First-principles data

Crystal & Symmetry & Functional & Calculated electronic band gap [eV] & lab value \\
\hline
beta-TlInS₂ & - & HSE06 & 2.15 & band gap = 2.2 eV (indirect) \\
KMgCl3 & Pm-3m & r2SCAN+rVV10 & 5.35 & - \\
Hf2N2Se & Immm & r2SCAN+rVV10 & 2.38 & - \\
Ca₃SbN & R3̄m, rhombohedral & HSE06 & 1.85 & - \\